[PBE] PtNiGe2 (space group P21/m) (remark: doubtful: it includes the strain energy of another functional's geometry): formation energy = -0.38 eV/atom
[PBE0@PBE] HfSSe (space group P2/m), two-dimensional crystal, 3-layer stack: electron affinity = 4.63 eV